Simulation summary

Calculations on SiC in P3m1, trigonal (under 4.5 GPa) with GFN1-xTB (tight binding) yield an electron effective mass of 0.60 m_e. When SiC (α, P63mc) at ambient pressure is measured, the electron mass is 0.62 m_e (weighted average over directions).